DFT results

Within PBEsol on HSE06 geometries, manganese replacing boron in cubic BN (charge +2, spin 1, about Td symmetry, nucleus: Mn with 4 N at 1.73 Å, part of the defect and with the most spin) (remark: not checked against measurements) is found to have a quadrupole coupling eQVzz/h of ⁵⁵Mn of 0.00 MHz.